HBr* dissociation to Br* and H* on the Si-terminated (112) surface of tetragonal MoSi$_{2}$
functional: rev-vdW-DF2
r(Br···H) of the scissile bond in the transition structure: 1.62 Å
imaginary frequency of the transition state (magnitude, rigid slab): 132 cm^-1
net Bader charge on the adsorbate in the activated complex: -0.26 e
ZPVE correction to the forward barrier height: -0.06 eV

HBr* → Br* + H* on the Si-terminated C49-TiSi$_{2}$(021) surface (a < c < b)
functional: rev-vdW-DF2
r(Br···H) of the scissile bond in the transition structure: 1.61 Å
imaginary frequency of the transition state (magnitude, rigid slab): 107 cm^-1
net Bader charge on the adsorbate in the activated complex: -0.20 e
ZPVE correction to the forward barrier height: -0.05 eV